orthorhombic ordered Ge0.125Si0.875 (space group Pmm2), sheared by +3% between the [100] and [010] axes
functional: PET-OMAD-S (machine-learned potential)
remark: without LO-TO splitting
highest Γ-point phonon frequency: 498 cm⁻¹

GaAl3As4 (space group Amm2)
functional: PBEsol
ΔEf: -0.40 eV atom⁻¹

orthorhombic ordered In0.8Ga0.2As (space group Imm2), sheared by +1.5% between the [010] and [100] axes
functional: PBEsol
E_strained − E_unstrained: 0.332 meV per atom
shear stress τ: 0.279 GPa

trigonal ordered Ge0.75Sn0.25 (space group P3m1)
functional: r²SCAN+SOC
remark: doubtful: it includes the strain energy of another functional's geometry
ΔEf: 0.08 eV atom⁻¹

monoclinic ordered Sc0.8Ga0.2N (space group C2/m)
functional: PBE
harmonic mean of the directional hole effective masses: 0.431 m_e

monoclinic Ba2SrTi3O9 (space group Cm), -1% (001) biaxial strain
functional: r2SCAN
remark: doubtful
harmonic mean of the directional hole effective masses: 1.189 m_e

orthorhombic ScHO2 (space group Cmc2_1), at 4 gigapascals
functional: CHGNet 0.3.0+D3(BJ) (machine-learned potential)
remark: without LO-TO splitting
highest Γ-point phonon frequency: 2584 cm⁻¹

gold
functional: PBEsol
elastic tensor component C44: 34.89 GPa
ν (Hill average): 0.435
longitudinal wave speed cL in a polycrystal: 3.278 km s⁻¹
transverse acoustic velocity vT in polycrystalline form: 1.110 km s⁻¹
Debye temperature from elastic constants: 146.1 K
measured: C44 = 42 GPa (cubic, single crystal, 296.5 K), Poisson's ratio = 0.44 (fcc), longitudinal speed of sound = 3.24 km/s (approximate), transverse speed of sound = 1200 m/s (293 K, hard-drawn), Debye temperature = 165 K (low-temperature value)

tetragonal PdMn (space group P4/mmm)
functional: PET-OMat-S (machine-learned potential)
remark: doubtful: it relaxed to a cell whose proportions differ from the given one's by over 8%
ΔEf: -0.21 eV atom⁻¹

cubic MgAg2 (space group Fd-3m)
functional: PBEsol
ΔEf: -0.10 eV atom⁻¹

monoclinic ordered In0.25Ga0.75P (space group Cm), +2.4% (100) biaxial strain
functional: PBEsol
average electron effective mass: 0.11 m_e

tetragonal Ag2AlInTe4 (space group I-4), -1.6% (001) biaxial strain
functional: PBE
volume per atom: 32.6 Å^3/atom

rhombohedral InGaAl2S6 (space group R3)
functional: PW91
average electron effective mass: 0.17 m_e

rhombohedral ordered GaAs0.6Sb0.4 (space group R3m), +3.6% (11-20) biaxial strain
functional: PET-OMat-S (machine-learned potential)
E_strained − E_unstrained: 22.80 meV per atom
mean in-plane stress σ∥ (positive = tensile): 3.621 GPa

monoclinic OsFeNi6 (space group C2/m), +3% (001) biaxial strain
functional: r2SCAN
D(E) averaged from about 0.2 eV below to about 0.2 eV above EF: 1.115 states/eV per atom
spin polarization near EF: -37.23 %
largest on-site spin moment: 3.288 μ_B

hexagonal copper disulfide (space group P6_3/mmc)
functional: PBE+D3(BJ)
ΔEf: 0.05 eV atom⁻¹